{"formula": "amorphous In2O3", "case": "In atom (bonded to 6 O; 3.91 Å from the defect) at interstitial H (charge -1; as H on metal; nearest metals In at 2.0 Å, In at 2.1 Å, In at 2.4 Å, In at 2.8 Å and In at 3.3 Å)", "xc": "HSE06 on r2SCAN geometries", "remark": "such values missed their lab check, which had only other elements; a learned potential made the glass; usually not the lowest form at this charge", "¹¹⁵In NMR quadrupolar coupling parameter C_Q [MHz]": 201}
{"formula": "Si–N bond-breaking reaction of Si(NH2)(OH)2-NHSiH3 (a cluster representing silicon nitride) with F⁻ and NH4⁺ in water", "case": "microsolvated by 3 additional H2O, c(preassociated etchant) = 1 mol/L, associative path", "xc": "r2SCAN-D4/SMD//B3LYP-D4", "remark": "this method missed its lab check; the change with temperature is unreliable; probably overstates the barrier, as another protonated group would leave first; ωB97M-V's Si-N barriers are far below those from measured etch rates", "log10 of the Eyring rate constant per bond (s⁻¹) at 80 °C and 1 M preassociated etchant": 5.0}
{"formula": "Al1 Ru1", "sg": "Pm-3m, No. 221", "case": "Be diffusing by the vacancy mechanism, substitutional on the Ru site, paired with V_Ru", "xc": "optB86b-vdW on r2SCAN geometries", "remark": "not checked against measurements; an upper bound; activation energies built on it missed their lab check", "3D migration barrier [eV]": 2.30, "highest saddle-point energy for solute jumps, relative to the most stable solute–vacancy pair [eV]": 1.95}
{"formula": "rearranged OH-terminated amorphous Ta2O5 after adsorption of 3.1 HCl/nm²", "case": "cell area 1.27 nm²", "xc": "HSE06//r2SCAN+rVV10", "remark": "one patch of a glass that a learned potential made; the starting surface has a lower form", "change in vacuum level on surface modification, aligned to the potential in the slab interior [eV]": 1.13}
{"formula": "single Zn atom adsorbed at a close-packed step of Rh(100)", "xc": "transition-state theory on r2SCAN+rVV10 with PBEsol's prefactor", "remark": "this method missed its lab check on barriers; the program warned about an electronic state; the slab's magnetism may be an artefact", "per-path rate constant for adatom hopping on the terrace at 25 °C [s⁻¹]": 13, "per-path rate constant for adatom hopping on the terrace at 100 °C [s⁻¹]": 2700, "per-path rate constant for adatom hopping on the terrace at 250 °C [s⁻¹]": 1.2e+06, "per-path rate constant for adatom hopping on the terrace at 400 °C [s⁻¹]": 3.4e+07}
{"formula": "interstitial H near the interface of Hf0.5Zr0.5O2/SiO2 on Si(001)", "case": "first SiO2/Hf0.5Zr0.5O2 interface (no. 2), 2.3 Å into the amorphous Hf0.5Zr0.5O2, 1 O bonding in the +1 charge state, 2 Hf bonding in the -1 charge state", "xc": "r²SCAN", "remark": "one site in one model; one charge is only metastable; includes a wider rearrangement of the stack; the H stays a proton, with its electrons on the stack's own atoms; the same calculation in HSE06 missed its lab check", "(0/-1) charge transition level above the Si VBM [eV]": -0.25}
{"formula": "Pca2_1 ZrO2 (010) slab in vacuum (6 cation layers)", "case": "polar along c, both faces bare", "xc": "r2SCAN on r2SCAN+rVV10 geometries", "remark": "not checked against measurements; it may have no barrier to the lower form; only metastable", "surface energy (mean of both faces) [J/m^2]": 1.9, "excess energy over the monoclinic bulk crystal (space group P21/c) [meV per cation]": 569.4, "unsigned vacuum potential jump ΔV_vac between opposite faces [eV]": 0.00}
{"formula": "zinc-blende GaAs", "sg": "F-43m", "case": "Be on Ga's site next to a vacancy of As, net spin 0 μB at charge +2 and 1 μB at charge +1", "xc": "HISS", "remark": "one charge is never the lowest (negative U); this method missed its lab check", "(+/2+) charge transition level above the VBM [eV]": 0.74, "(+/2+) charge transition level below the CBM [eV]": 0.98}
{"formula": "atomic H adsorbed on RhSi(011) (MnP-type, indexed with b < a < c, Si termination) pre-dosed to 6.3 Cl per nm²", "case": "A = 1.58 nm²", "xc": "rev-vdW-DF2", "minimum bond length from adsorbed-species hydrogen to surface rhodium [Å]": 1.59}
{"formula": "bimolecular gas-phase exchange GeH4 + TiCl4 → GeH3Cl + TiHCl3", "xc": "ωB97X-D3(BJ)", "entropy of activation at 298 K and 1 bar (singlet pathway, from separated reactants) [J/(mol K)]": -127.7, "zero-point energy correction to the activation enthalpy from separated reactants (singlet pathway) [kJ/mol]": 5.1}
{"formula": "Ce-doped In2O3 (Ia-3, 9.5×10²⁰ cm⁻³, 3.12% of In sites substituted)", "case": "periodic array of neutral dopants, site beside 6 O, at the undoped r2SCAN lattice, a competing form, moved to the site beside 6 O, site symmetry -3", "xc": "r²SCAN", "remark": "not checked against measurements", "relative energy with respect to the preferred configuration with site symmetry 2 [eV]": 0.05, "mean bond distance between the cerium atom and its first neighbours [Å]": 2.295, "Ce off-centering distance [Å]": 0.00, "net magnetic moment per dopant [μ_B]": 0.50}
{"formula": "amorphous InGaO_x (In/Ga = 2/1)", "case": "In atom (bonded to 6 O; 3.38 Å from the defect) at an O vacancy holding one H (charge +1; as H on metal; the missing O was bonded to 2 In and 1 Ga; nearest metals Ga at 1.9 Å, In at 2.3 Å, In at 2.6 Å, In at 3.2 Å and In at 3.4 Å)", "xc": "r²SCAN", "remark": "not checked against measurements; a learned potential made the glass; without the cell's charged background, about 0.2 eV higher per unit of positive charge; with the core hole its sign may differ", "ΔE_B(In 1s, initial state) with respect to the pristine-film In average [eV]": 0.29, "initial-state ΔBE(In 1s) vs. the same atom without the defect [eV]": 0.09}
{"formula": "zinc-blende GaP", "sg": "F-43m, No. 216", "case": "Mg_Ga–V_P pair, charge -1, spin 1/2, about Cs symmetry, nucleus: Ga with 3 P at 2.38 to 2.46 Å, 3.62 Å from the atom with the most spin, mean of 2 alike", "xc": "r2SCAN on HSE06 geometries", "local spin population from Voronoi analysis [electrons]": 0.061}
{"formula": "the aqueous cleavage of the Si-N bond of Si(OPO(OH)2)(OH)2-NHSiH3 (a cluster model of nitride in phosphoric acid) by OH⁻ with N(CH3)4⁺", "case": "3 further explicit waters, etchant at 1 mol/L, its parts already together, associative path", "xc": "ωB97M-V/C-PCM//B3LYP-D4", "remark": "this method missed its lab check", "complexation free energy at 25 °C (reactant complex minus separated reactants) [kJ/mol]": -99.6, "Gibbs energy of activation for TS1 measured from the separated reactants (Si-O formation and H transfer, 25 °C) [kJ/mol]": -20.1, "G(adduct intermediate) − G(separated reactants) at 25 °C [kJ/mol]": -103.4, "Gibbs free energy of TS2 (Si–N bond cleavage) relative to the separated reactants at 25 °C [kJ/mol]": -97.6, "ΔG_PC relative to isolated reactants (T = 25 °C) [kJ/mol]": -132.1}
{"formula": "Tl-doped In2O3 (Ia-3, 4.8×10²⁰ cm⁻³, 1.56% of In sites substituted)", "case": "periodically repeated neutral dopants, site with 6 O neighbors and point symmetry 2, r2SCAN lattice constants of the pristine host, no SOC", "xc": "TASK on r2SCAN geometries", "remark": "not checked against measurements; another form is close in energy, and other methods may prefer it", "free-carrier-to-dopant ratio n_free/N_dop (carriers in host bands)": 0.00}
{"formula": "interstitial Mg in a-C:H (36 at.% H)", "case": "q = 0, cell-to-cell mean", "xc": "DD-PBE0 on r2SCAN geometries", "remark": "not checked against measurements; the glass is a bond-switching model; a lower path may be missing; the glass settles at the lowest site, which raises the barrier", "E_m for migration 10 Å away from the lowest-energy site [eV]": 2.19}
{"formula": "the reaction SiBrI2* → SiBrI* + I* on HfSi(210)", "xc": "non-spin-polarized r2SCAN+rVV10//rev-vdW-DF2 in VASP", "remark": "the same calculation in rev-vdW-DF2 missed its lab check; these minima needn't be the lowest", "forward activation energy from the local minimum immediately preceding the transition state [eV]": 0.066, "reverse barrier from the local minimum just after the transition state [eV]": 0.213}
{"formula": "beta-Ga2O3", "sg": "C2/m, No. 12", "case": "P_O, oxygen site having 3 gallium neighbours, mean distance 1.91 Å, excess of spin-up over spin-down worth 0 μB at charge +1 and 1 μB at charge 0, charge +1 relaxed to a metastable form", "xc": "HISS", "remark": "a lower electronic state was found; one charge is never the lowest (negative U); such values missed their lab check", "reorganisation energy λ for q = +1, starting at the q = 0 equilibrium geometry [eV]": 2.56}
{"formula": "Al1 Ni1", "sg": "Pm-3m, No. 221", "case": "F atom adsorption on the (110) surface, unreconstructed vicinal (5 4 -1) surface, steps along [1-11], terrace width 10.5 Å, one F per 9.9 Å of step length, F at a step site, bound to 1 step-edge Al", "xc": "GGA-PBEsol", "remark": "not checked against measurements", "energy relative to the most stable terrace site [eV]": -0.57}
{"formula": "cristobalite-like GeSe2", "sg": "I-42d, No. 122", "case": "K_i", "xc": "r2SCAN+rVV10", "Q_Bader(K), q = +1 [e]": 0.78}
{"formula": "Me3Si-N(CH3)2 on the bare IrO2(110) surface", "case": "undissociated, 0.83 molecules/nm²", "xc": "r2SCAN+rVV10", "remark": "distant slab atoms move, so it may depend on the cell's size; the thin slab distorts; at best metastable, as a reacted form is lower in r2SCAN+rVV10", "min. d(C–Ir), adsorbate C to surface Ir [Å]": 2.42, "min. d(N–Ir), adsorbate N to surface Ir [Å]": 2.25, "min. d(H–Ir), adsorbate H to surface Ir [Å]": 1.85, "largest change in Si-N bond length on adsorption [Å]": 0.129, "largest change in C-H bond length on adsorption [Å]": 0.051, "largest change in C-N bond length on adsorption [Å]": 0.048}
{"formula": "reactant complex for gas-phase abstraction from In(CH3)3 by NH2 to give In(CH2)(CH3)2 and NH3", "case": "doublet state", "xc": "PBE0-D3(BJ)//ωB97X-D3(BJ)", "remark": "not checked against measurements", "relative enthalpy at 298 K (vs. separated reactants) [kJ/mol]": -70.0}
{"formula": "Pb", "sg": "Fm-3m, No. 225", "case": "cleavage fracture on (100) planes, cut across the 2.50 Å interlayer gap", "xc": "r²SCAN", "remark": "not checked against measurements", "Griffith work of fracture after relaxation in a 1×1 in-plane cell (both fracture surfaces together) [J/m^2]": 0.713, "unrelaxed work of separation (both surfaces combined) [J/m^2]": 0.807, "ideal cleavage strength (rigid separation) [GPa]": 4.41, "critical opening δ_c at peak cohesive stress [Å]": 0.72, "unrelaxed cleavage energy per broken bond [eV]": 0.16}
{"formula": "bulk GaAs (F-43m) in which Zr substitutes for 6.25% of the Ga (N_Zr = 1.4×10²¹ cm⁻³)", "case": "periodically doped with neutral impurities, r2SCAN cell parameters from before doping, excluding SOC", "xc": "LAK on r2SCAN geometries", "remark": "not checked against measurements; one dopant per cell can't show mixed charge states", "free-carrier-to-dopant ratio n_free/N_dop (carriers in host bands)": 0.00}
{"formula": "MoS2 monolayer in which one upper S atom in 16 is vacant", "case": "etch step CH3Cl(g) → CH3 (near the surface, with no covalent bond to it) + Cl (on 3 Mo) (CH3Cl breaking its C-Cl bond), in-plane cell area of 1.40 nm²", "xc": "r2SCAN+rVV10", "remark": "not checked against measurements", "activation barrier relative to the adsorbed reactants [eV]": 0.79, "E_TS (relative to separated reactants) [eV]": 0.51, "E_a (reverse) [eV]": 0.28, "overall E_a (max. rise from any state to a later state) [eV]": 0.79}
{"formula": "monoclinic HfO2", "sg": "P21/c", "case": "Al on Hf's site next to Zr on Hf's site, charge 0, spin 1/2, about C1 symmetry, nucleus: Hf with 7 O at 2.02 to 2.29 Å, 2.29 Å from the atom with the most spin", "xc": "r2SCAN on HSE06 geometries", "remark": "a lower, rearranged state exists; the isotropic part lacks core polarization", "¹⁷⁷Hf isotropic hyperfine parameter a_iso [MHz]": -15.1, "¹⁷⁷Hf anisotropic hyperfine parameter b (A∥ = a + 2b) [MHz]": -0.76}
{"formula": "aqueous oxidation of the Si-Si bond of SiH(OH)-SiH2 in the ring SiH(OH)(SiH2)5 (a cluster model of amorphous silicon) by HO2⁻", "case": "explicit solvation by 3 extra waters, 1 molar etchant, oxidation in more than one elementary step", "xc": "ωB97M-V/SMD//B3LYP-D4", "remark": "this method missed its lab check; the change with temperature is unreliable", "effective activation Gibbs energy at 80 °C (maximum rise above the lowest preceding minimum, reactants included) [kJ/mol]": 31.5, "log₁₀(k_TST/s⁻¹) per bond (80 °C, [etchant] = 1 M)": 8.2}
{"formula": "amorphous In-Ga-Zn oxide (In:Ga:Zn = 4:1:1)", "case": "O atom (bonded to 2 In and 1 Zn; 1.97 Å from the defect) at interstitial H (charge +1; as a hydroxyl; nearest metals Zn at 2.5 Å, In at 2.6 Å, In at 2.6 Å, In at 3.3 Å and Zn at 3.4 Å)", "xc": "HSE06 on r2SCAN geometries", "remark": "such values missed their lab check; a learned potential made the glass", "¹⁷O C_Q [MHz]": 5.54}
{"formula": "V_Ga close to the interface of Al2O3 on the Ga-terminated (001) face of GaAs", "case": "9.0 Å into the GaAs from interface 2, the lower cation-terminated (001) face of GaAs against Al2O3, at a site bonded to 4 As", "xc": "HSE", "remark": "one site in one model; a metastable level; this method missed its lab check", "-1/-2 trap level above the GaAs valence band edge [eV]": 0.39, "depth of the (-1/-2) level below the GaAs conduction band minimum [eV]": 0.86, "E_t − E_v (-1/-2), a-Al2O3 [eV]": 3.19, "trap depth below the conduction band of amorphous Al2O3, -1/-2 transition [eV]": 2.25}
{"formula": "WOF5(OH)³⁻ (aq)", "case": "pentagonal bipyramidal, doublet", "xc": "ωB97M-V/SMD//B3LYP-D4 with no outer waters", "minimum W–F Wiberg bond order": 0.34, "W–F Wiberg bond index (highest value)": 0.53, "W–oxo Wiberg bond index": 1.34, "WBI of the W–O(hydroxide) bond": 0.68}
{"formula": "reaction (MeCp)* → cyclo[C(CH2)CHCHCHCH]* + H* on Hf/N-terminated HfN(100)", "xc": "r2SCAN+rVV10//rev-vdW-DF2", "remark": "not checked against measurements", "ΔE_r (each adsorbed species calculated separately) [eV]": -0.68}
{"formula": "2×1 reconstructed Si0.5Ge0.5(100) surface, each dimer atom bearing one H, with F substituted for H at a density of 4.9 per square nanometre", "case": "recoil ejection of SiF2 from the surface, recoil group: whole SiF2, direction: outward normal, Si-Si bonds to surface: 2, depth of group's Si below highest atom: 3.01 Å, cell: 1.22 nm², temperature: 0 K", "xc": "PBEsol on r2SCAN geometries", "remark": "not checked against measurements", "energy to remove a neutral SiF2 fragment to infinity without any relaxation [eV]": 3.50}